ωB97M-V//ωB97X-D3(BJ) run on RuBr(CO)₃⁻ + CO dissociation channel of gas-phase RuBr(CO)₄⁻ (remark: not checked against measurements) finished: ΔE_diss(0 K) = 1.00 eV
ωB97M-V//ωB97X-D3(BJ) run on gas-phase dissociation SiH3(NEtMe)⁺ → SiH2(NEtMe) + H⁺ (remark: not checked against measurements) finished: ΔE_diss(0 K) = 9.29 eV
ωB97M-V//ωB97X-D3(BJ) run on loss of Br⁻ from gaseous SnBr₃⁻ to give SnBr₂ (remark: not checked against measurements) finished: ΔE_diss(0 K) = 2.16 eV
ωB97M-V//ωB97X-D3(BJ) run on dissociation of PbH⁺ in vacuum into a neutral lead atom and a singly charged hydrogen cation (remark: not checked against measurements; an atom's spin-orbit lowering may be too small) finished: ΔE_diss(0 K) = 8.19 eV
ωB97M-V//ωB97X-D3(BJ) run on the gas-phase dissociation Si(O)HMe⁺ → SiHMe + O⁺ (remark: not checked against measurements; the ion is at best metastable) finished: ΔE_diss(0 K) = 10.32 eV
ωB97M-V//ωB97X-D3(BJ) run on gas-phase dissociation Si(NH2)(NMe2)2⁺ → Si(NH2)(NMe2) + NMe2⁺ (remark: not checked against measurements; a ground state's spin is unsure; the ion is taken intact, though it has a lower isomer) finished: ΔE_diss(0 K) = 5.64 eV
ωB97M-V//ωB97X-D3(BJ) run on loss of H⁻ from gaseous TiHF⁻ to give TiF (remark: not checked against measurements; a ground state's spin is unsure; spin-contaminated) finished: ΔE_diss(0 K) = 2.76 eV
ωB97M-V//ωB97X-D3(BJ) run on the gas-phase dissociation MeCN⁺ → CH2CN + H⁺, parent molecule: acetonitrile (remark: not checked against measurements) finished: ΔE_diss(0 K) = 5.66 eV
ωB97M-V//ωB97X-D3(BJ) run on loss of I⁻ from gaseous RuOI⁻ to give RuO (remark: not checked against measurements) finished: ΔE_diss(0 K) = 2.19 eV
ωB97M-V//ωB97X-D3(BJ) run on gas-phase dissociation WPhF5⁺ (rearranged) → WPhF4 + F⁺ (remark: not checked against measurements) finished: ΔE_diss(0 K) = 12.37 eV
ωB97M-V//ωB97X-D3(BJ) run on gas-phase dissociation ZnCl(NEtMe)⁻ → Zn(NEtMe)⁻ + Cl (remark: not checked against measurements) finished: ΔE_diss(0 K) = 3.77 eV
ωB97M-V//ωB97X-D3(BJ) run on gas-phase dissociation Si(OH)(OtBu)2⁺ → Si(OH)(OtBu) + OtBu⁺ (rearranged) (remark: not checked against measurements) finished: ΔE_diss(0 K) = 3.00 eV
ωB97M-V//ωB97X-D3(BJ) run on the gas-phase dissociation AlMe2F⁺ → AlMeF + CH3⁺ (remark: not checked against measurements) finished: ΔE_diss(0 K) = 3.76 eV
ωB97M-V//ωB97X-D3(BJ) run on loss of Cl⁺ from gas-phase MoCl₃Br₂⁺ leaving neutral MoCl₂Br₂ (remark: not checked against measurements; a ground state's spin is unsure) finished: ΔE_diss(0 K) = 5.37 eV
ωB97M-V//ωB97X-D3(BJ) run on gas-phase dissociation GaMe2(OiPr)⁺ → GaMe2⁺ + OiPr (remark: not checked against measurements) finished: ΔE_diss(0 K) = 1.40 eV
ωB97M-V//ωB97X-D3(BJ) run on gas-phase dissociation GaCl(NMe3)⁺ → Ga(NMe3)⁺ + Cl (remark: not checked against measurements) finished: ΔE_diss(0 K) = 1.82 eV
ωB97M-V//ωB97X-D3(BJ) run on loss of O⁻ from gaseous WO₂(NH₂)₂⁻ to give WO(NH₂)₂ (remark: not checked against measurements) finished: ΔE_diss(0 K) = 6.29 eV
ωB97M-V//ωB97X-D3(BJ) run on gas-phase dissociation IrCp(SMe2)⁻ → IrCp⁻ + Me2S (remark: not checked against measurements) finished: ΔE_diss(0 K) = 1.55 eV
ωB97M-V//ωB97X-D3(BJ) run on TiCl₃⁻ formation by gas-phase elimination of atomic F from TiFCl₃⁻ (remark: not checked against measurements; unsure, as CCSD(T) disagrees) finished: ΔE_diss(0 K) = 5.99 eV
ωB97M-V//ωB97X-D3(BJ) run on the gas-phase dissociation FSO3H⁺ → HOSFO⁺ + O, parent molecule: fluorosulfonic acid (remark: not checked against measurements) finished: ΔE_diss(0 K) = 3.42 eV
ωB97M-V//ωB97X-D3(BJ) run on the gas-phase dissociation IrClBr⁻ → IrCl⁻ + Br (remark: not checked against measurements; a ground state's spin is unsure) finished: ΔE_diss(0 K) = 4.67 eV
ωB97M-V//ωB97X-D3(BJ) run on gas-phase dissociation AlMe(acac)⁻ → Al(acac) + CH3⁻, acac: acetylacetonato (remark: not checked against measurements; a ground state's spin is unsure) finished: ΔE_diss(0 K) = 2.46 eV
ωB97M-V//ωB97X-D3(BJ) run on the gas-phase dissociation FeOF2⁻ → FeF2⁻ + O (remark: not checked against measurements; unsure, as CCSD(T) disagrees; the double hybrid and the other functionals disagree) finished: ΔE_diss(0 K) = 4.19 eV
ωB97M-V//ωB97X-D3(BJ) run on gas-phase dissociation V(iPr)Cl3⁻ → VCl3 + iPr⁻ (remark: not checked against measurements) finished: ΔE_diss(0 K) = 5.21 eV
ωB97M-V//ωB97X-D3(BJ) run on gas-phase dissociation InMe3(NH3)⁻ (in loosely held pieces) → InMe2(NH3) + CH3⁻ (remark: not checked against measurements; the ion is at best metastable; a dipole-bound anion wouldn't show in this basis) finished: ΔE_diss(0 K) = 2.58 eV
ωB97M-V//ωB97X-D3(BJ) run on the gas-phase dissociation Ni(MeCp)(OH)⁻ → Ni(MeCp)⁻ + OH (remark: not checked against measurements; the double hybrid and the other functionals disagree; a ground state's spin is unsure) finished: ΔE_diss(0 K) = 4.41 eV
ωB97M-V//ωB97X-D3(BJ) run on gas-phase dissociation Si(iBu)F2⁻ → SiF2 + iBu⁻ (remark: not checked against measurements) finished: ΔE_diss(0 K) = 3.22 eV
ωB97M-V//ωB97X-D3(BJ) run on gas-phase dissociation Rh(MeCp)⁺ → Rh + MeCp⁺ (remark: not checked against measurements; a ground state's spin is unsure; an atom's spin-orbit lowering may be too small) finished: ΔE_diss(0 K) = 4.89 eV
ωB97M-V//ωB97X-D3(BJ) run on gas-phase cleavage of GeCl₃(NCO)⁺ into GeCl₃ and NCO with charge retention on NCO (remark: not checked against measurements) finished: ΔE_diss(0 K) = 4.52 eV
ωB97M-V//ωB97X-D3(BJ) run on loss of Cl⁻ from gaseous Zn(GeH₃)Cl⁻ to give Zn(GeH₃) (remark: not checked against measurements) finished: ΔE_diss(0 K) = 1.65 eV
ωB97M-V//ωB97X-D3(BJ) run on loss of I⁻ from gaseous GaClI⁻ to give GaCl (remark: not checked against measurements) finished: ΔE_diss(0 K) = 1.00 eV
ωB97M-V//ωB97X-D3(BJ) run on Fe(CO)₄⁺ + NH₃ dissociation channel of isolated Fe(CO)₄(NH₃)⁺ (remark: not checked against measurements; far from the other functionals; the double hybrid and the other functionals disagree; a ground state's spin is unsure) finished: ΔE_diss(0 K) = 1.43 eV